When orthorhombic Ga1 Si1 Ti1 [#63] ((001)-plane biaxial strain: -1.2%) is calculated with PBEsol, the softest optical mode frequency at q = 0 (negative if unstable) is 113.1 1/cm.